Calculated properties

## SnPbSe2 (R-3m)
PET-OMat-S (machine-learned potential) results
V/N: 28.9 Å^3/atom

## BiLiF6 (R-3), hafnium replacing bismuth, substituted fraction x = 1/4
PBE results
net magnetic moment of the simulation cell (spin only): 0.994 Bohr magnetons
highest spin magnetic moment among all atomic sites: 0.130 Bohr magnetons

## CuO (P42/mmc), chlorine replacing oxygen, 25% Cl-doped, under +1% (001) epitaxial strain
PBE+D3(BJ) results
density of states within about 0.4 eV of the Fermi energy: 0.619 states/eV per atom

## Y2Pt2SiTe (R3m)
PBEsol results
density of states within about 0.4 eV of the Fermi energy: 0.106 states/eV per atom

## In2Se5, freestanding sheet
PBEsol results
electron affinity: 4.22 eV

## corundum-type In2O3 (R-3c)
HSE06@PBE results
calculated direct band gap: 2.417 eV
measured: In2O3 (Ia-3): band gap 2.6 eV

## L12 Ni3Pt (Pm-3m), (111) surface, 4.2 Å film
PBE results
workfunction: 5.19 eV

## SnMo2WTe8 (Pm), arsenic replacing tellurium (site 8 of 8), substituted fraction x = 1/16
MACE-MPA-0 (machine-learned potential) results
remark: doubtful: it includes the strain energy of another functional's geometry
substitution energy: 0.62 eV